First-principles data

We ran r2SCAN+rVV10 on CaMg2At6 (space group C2/m) and found that its V/N is 39.4 A^3/atom.

When Tl2Cu2S3 (space group Pnma) is calculated with r2SCAN meta-GGA, the V/N is 22.1 A^3/atom.